1. antifluorite Li2Se [Fm-3m], I substituting for Se, 1 in 16: PW91 (remark: doubtful: it includes the strain energy of another functional's geometry) energy of substitution 2.27 eV
2. B₂NP [P3m1], germanium-for-phosphorus substitution (Ge_P), 1 in every 9 substituted: PET-MAD-S 1.6 (machine-learned potential) energy of substitution 2.96 eV